Calculated properties

With DFT (LDA), we obtain for AgCuO2 (space group Pmmm) (remark: doubtful: it includes the strain energy of another functional's geometry) an E_form of -0.57 eV/atom.
With DFT-PBEsol, we obtain for NbCu2 (space group I4/mmm) a N(E) within ~0.2 eV of EF of 0.693 states/eV per atom, a Fermi-surface average of vF of 5.844 10⁵ m/s, a modulus of rigidity (Hill average) of 60.78 GPa, a VRH-averaged elastic modulus E of 163.4 GPa, a c11 of 241.8 GPa and a c12 of 134.8 GPa.
Calculations on RbBiSeTe (space group R3m) with DFT-HSE06 yield an E_form of -0.75 eV/atom.
With PET-MAD-S 1.6 (machine-learned potential), we obtain for Ge7S2SeTe4 (space group R3m) (remark: without LO-TO splitting) a maximum zone-center phonon frequency (no LO-TO splitting) of 250 cm-1.